Ge8Sn4SeSTe10 [Cm] by DFT (r2SCAN) (remark: doubtful) -> mixing enthalpy with respect to P3m1 Ge4Sn2SeTe5 and P3m1 Ge4Sn2STe5 -0.046 meV/atom